DFT results

## TaN (tantalum nitride) [P-62m, No. 189], Mo_Ta defect, lowest-energy inequivalent site, rich limits bounded by the elemental phases or spontaneous vacancy formation, competing compounds not considered
optB86b-vdW on r2SCAN geometries results
remark: not checked against measurements; may not be converged with the cell's size
Mo impurity formation energy in the Ta-rich limit, referenced to bulk Mo: 1.66 eV
Mo impurity formation energy in the N-rich limit, referenced to bulk Mo: -1.02 eV

## MoP [P-6m2], Ga on Mo's site, rich limits set by the pure elements or spontaneous vacancies, ignoring other compounds
DFT (r2SCAN) results
remark: not checked against measurements
Ga impurity formation energy in the Mo-rich limit, referenced to bulk Ga: 3.60 eV
Ga impurity formation energy in the P-rich limit, referenced to bulk Ga: 2.19 eV

## additional gallium atom in the amorphous La2Si2O7 matrix, total charge +2, EF halfway between the band edges, sample mean over cells with the metal at each cell's lowest-energy site
DFT (r2SCAN) results
remark: not checked against measurements; a learned potential made the glass
heat of solution relative to bulk Ga: 0.53 eV
solution energy (atomic Ga reference): -2.31 eV

## additional cobalt atom in the amorphous AlN matrix, net charge 0, mean of per-cell minimum-energy sites
DFT (r2SCAN) results
remark: not checked against measurements; a learned potential made the glass
heat of solution relative to bulk Co: 1.72 eV
solution energy (atomic Co reference): -2.91 eV

## Mo3Al [Pm-3n, No. 223], W_Mo defect
DFT (r2SCAN) results
remark: not checked against measurements
W impurity formation energy, referenced to bulk W and bulk Mo: 0.23 eV

## ZrB2 (zirconium diboride) [P6/mmm, No. 191], Au_B defect
RPBE on r2SCAN geometries results
remark: not checked against measurements; may not be converged with the cell's size
Au impurity formation energy, referenced to bulk Au and bulk B: 4.79 eV

## NiSi2 (nickel disilicide) [Fm-3m, No. 225], Ta_Si defect
RPBE on r2SCAN geometries results
remark: not checked against measurements
Ta impurity formation energy, referenced to bulk Ta and bulk Si: 0.72 eV

## Ti2N [P42/mnm], interstitial Br, most stable site, Br taken from Br2 gas
RPBE on rescaled r2SCAN geometries results
remark: not checked against measurements
E_sol (no ZPE): 4.27 eV
solution energy with zero-point vibrational energy (ZPVE) evaluated at the r2SCAN level: 4.31 eV

## additional lanthanum atom in the amorphous Y2O3 matrix, total charge +3, EF halfway between the band edges, sample mean over cells with the metal at each cell's lowest-energy site
r2SCAN+rVV10 on r2SCAN geometries results
remark: not checked against measurements; a learned potential made the glass; the glass settled further in some cells
heat of solution relative to bulk La: -5.73 eV
solution energy (atomic La reference): -9.95 eV

## RhSi (rhodium silicide) [Pnma, No. 62], Sb_Rh defect
RPBE on r2SCAN geometries results
remark: not checked against measurements
Sb impurity formation energy, referenced to bulk Sb and bulk Rh: 3.91 eV

## VSi2 (vanadium disilicide) [P6_222, No. 180], F_i defect, most stable position, F coordination: 1 Si + 2 V, F precursor: HF, by-product: H2
PBEsol on rescaled r2SCAN geometries results
remark: not checked against measurements
E_sol (no ZPE): 4.28 eV
solution energy with zero-point vibrational energy (ZPVE) evaluated at the r2SCAN level: 4.25 eV

## TiSi2 (titanium disilicide) [Fddd, No. 70], Ir_i defect
DFT (r2SCAN) results
remark: not checked against measurements
heat of solution of Ir from bulk iridium: 1.48 eV

## TaC [Fm-3m], V on Ta's site, rich limits set by the pure elements or spontaneous vacancies, ignoring other compounds
optB86b-vdW on r2SCAN geometries results
remark: not checked against measurements
V impurity formation energy in the Ta-rich limit, referenced to bulk V: -0.29 eV
V impurity formation energy in the C-rich limit, referenced to bulk V: -0.89 eV

## RuTi [Pm-3m], interstitial C, most stable site, C next to 2 Ru and 4 Ti, C taken from diamond
PBEsol on rescaled r2SCAN geometries results
remark: not checked against measurements
E_sol (no ZPE): 1.46 eV

## Ti3SiC2 (titanium silicon carbide) [P6_3/mmc, No. 194], Ir_C defect
optB86b-vdW on r2SCAN geometries results
remark: not checked against measurements
Ir impurity formation energy, referenced to bulk Ir and diamond: 5.28 eV

## an extra Sr atom in amorphous AlN, charge +2, Fermi level at mid-gap, mean over cells' lowest sites
DD-PBE0 on r2SCAN geometries results
remark: not checked against measurements; a learned potential made the glass; the glass settled further in some cells
solution energy (atomic Sr reference): -1.72 eV

## AuAl2 [Fm-3m], Os on Au's site, rich limits set by the pure elements or spontaneous vacancies, ignoring other compounds
DFT (r2SCAN) results
remark: not checked against measurements
Os impurity formation energy in the Au-rich limit, referenced to bulk Os: 0.62 eV
Os impurity formation energy in the Al-rich limit, referenced to bulk Os: -0.84 eV

## Nb4N3 [I4/mmm, No. 139], Os_Nb defect, most favorable crystallographically distinct site
PBEsol on r2SCAN geometries results
remark: not checked against measurements
Os impurity formation energy, referenced to bulk Os and bulk Nb: 2.93 eV

## ZrSi2 [Cmcm], V on Si's site, the lowest of the inequivalent sites, rich limits set by the pure elements or spontaneous vacancies, ignoring other compounds
DFT (r2SCAN) results
remark: not checked against measurements
V impurity formation energy in the Zr-rich limit, referenced to bulk V: 0.25 eV
V impurity formation energy in the Si-rich limit, referenced to bulk V: 1.04 eV

## V (vanadium) [Im-3m, No. 229], F trapped at a vacancy, F coordination: 5 V, incl. E_f(vacancy), F source: F2 gas
DFT (r2SCAN) results
remark: not checked against measurements; run without spin, though r2SCAN would give the crystal moments
E_sol (no ZPE): -1.19 eV
heat of solution with zero-point correction: -1.16 eV

## NbB2 (niobium diboride) [P6/mmm, No. 191], Cr_Nb defect
optB86b-vdW on r2SCAN geometries results
remark: not checked against measurements
Cr impurity formation energy, referenced to bulk Cr and bulk Nb: 1.41 eV

## Ga2O3 in non-crystalline form, one Kr atom, most stable site in a single supercell, center 2.22 Å from the nearest unperturbed host atom, shortest guest–host distance d(Kr–O) = 2.75 Å
rev-vdW-DF2 on r2SCAN+rVV10 geometries results
remark: not checked against measurements; a learned potential made the glass
incorporation energy relative to the isolated gas species (negative if bound): 1.72 eV

## additional rhenium atom in the amorphous Ir45Ta55 matrix, initial guess: largest voids, structure relaxed, mean across sites
DFT (r2SCAN) results
remark: not checked against measurements; a learned potential made the glass
heat of solution relative to bulk Re: 0.61 eV
transition-state solution energy for the easiest hop, relative to bulk rhenium: 2.19 eV

## MoN [Pnma], In on N's site
RPBE on r2SCAN geometries results
remark: not checked against measurements; the perfect host can distort, which makes this less sure
In impurity formation energy, referenced to bulk In and N2: 8.52 eV

## HfB2 (hafnium diboride) [P6/mmm, No. 191], N_i defect, energetically favored site, nitrogen surrounded by 2 B, supplied by NH3 decomposition giving off H2
RPBE on rescaled r2SCAN geometries results
remark: not checked against measurements
E_sol (no ZPE): 4.79 eV
solution energy with zero-point vibrational energy (ZPVE) evaluated at the r2SCAN level: 4.41 eV

## NiSi (nickel monosilicide) [Pnma, No. 62], O trapped at a vacancy of Ni, oxygen absorbed from gaseous O2 at a site bordered by 3 Si, counting the cost of creating the vacancy by moving one Ni to its elemental phase
PBEsol on rescaled r2SCAN geometries results
remark: not checked against measurements
E_sol (no ZPE): 0.01 eV
solution energy with zero-point vibrational energy (ZPVE) evaluated at the r2SCAN level: 0.05 eV

## an extra Ir atom in porous organosilicate glass (SiCOH) with two methyl groups to three Si, charge +1, Fermi level at mid-gap, mean over cells' lowest sites
DFT (r2SCAN) results
remark: not checked against measurements; the glass is a bond-switching model
heat of solution relative to bulk Ir: 4.38 eV
solution energy (atomic Ir reference): -2.73 eV

## Ni2Al3 [P-3m1, No. 164], Br_i defect, ground-state site, Br source: HBr, by-product: H2
PBEsol on rescaled r2SCAN geometries results
remark: not checked against measurements; the lowest interstitial has a host atom off its site, which may take a high barrier to reach
E_sol (no ZPE): 3.38 eV
solution energy with zero-point vibrational energy (ZPVE) evaluated at the r2SCAN level: 3.38 eV

## additional iridium atom in the amorphous LaAlO3 matrix, total charge +1, EF halfway between the band edges, sample mean over cells with the metal at each cell's lowest-energy site
HSE06 on r2SCAN geometries results
remark: not checked against measurements; a learned potential made the glass
solution energy (atomic Ir reference): -3.87 eV

## interstitial Ag in a-SiN:H with 20 at.% H, total charge +2, EF halfway between the band edges, sample mean over cells with the metal at each cell's lowest-energy site
PBEsol on r2SCAN geometries results
remark: not checked against measurements; the glass is a bond-switching model; charge or spin leaves the guest in some cells; the glass settled further in some cells; the guest binds to a flaw of the glass in some cells
heat of solution relative to bulk Ag: 4.05 eV
solution energy (atomic Ag reference): 0.96 eV

## additional nickel atom in the amorphous HfAl2O5 matrix, total charge +3, EF halfway between the band edges, sample mean over cells with the metal at each cell's lowest-energy site
DFT (r2SCAN) results
remark: not checked against measurements; a learned potential made the glass; the glass settled further in some cells
heat of solution relative to bulk Ni: 2.98 eV
solution energy (atomic Ni reference): -1.61 eV

## PtAl2 (platinum dialuminide) [Fm-3m, No. 225], Na_Al defect
PBEsol on r2SCAN geometries results
remark: not checked against measurements
Na impurity formation energy, referenced to bulk Na and bulk Al: 2.01 eV